Calculated properties

Pd3CaSr2Si6 (C2/m); r2SCAN; ⟨d⟩ from the Pd site to its 6 NNs 2.474 Å